First-principles data

According to PBEsol, a neutral Y-site vacancy (site 1 of 2) in ordered YGaAl0.5In0.5N3 (space group No. 1) (36-atom simulation cell) has a calculated largest spacing between adjacent energy levels near the Fermi level of 1.448 eV and a calculated HOMO-LUMO energy gap ΔEHL of 0.064 eV.
According to PBEsol+D3, a (100) slab of In3P2As (space group No. 119) (film 6.4 angstroms in thickness) has a calculated smallest valence-to-conduction band gap at the same k-point of 0.977 eV.